InGaAlP3 [P3m1], Cd substituting for In, 1 in 4
functional: r2SCAN+D3(BJ)
remark: doubtful: it includes the strain energy of another functional's geometry
energy of substitution: 1.15 eV